How well do first-principles methods describe wurtzite MgSe?

Lattice constant a. Calculations give 4.255 Å with PBE, 4.223 Å with HSE06, 4.216 Å with r²SCAN and 4.22 Å with PBEsol. Experiment gives 4.145 Å (hexagonal).

Lattice constant c. Calculations give 6.782 Å with PBEsol, 6.806 Å with r²SCAN, 6.862 Å with PBE and 6.806 Å with HSE06. In the lab it is 6.723 Å (hexagonal).